DFT results

- a-InGaZnO4, Zn atom (neighbours O at 1.95, 1.96 and 2.01 Å; H at 1.64 Å; nearest metal Ga at 2.83 Å; 1.64 Å from the defect) at interstitial H (charge -1; as H on metal; nearest metals Zn at 1.7 Å, Ga at 1.7 Å, Ga at 3.1 Å, In at 3.4 Å and In at 3.4 Å): HSE06 on r²SCAN geometries (remark: such values missed their lab check; a learned potential made the glass; usually not the lowest form at this charge; includes a lasting rearrangement of the glass) ⁶⁷Zn quadrupole coupling C_Q (eQV_zz/h) 21.5 MHz, electric field gradient asymmetry parameter 0.76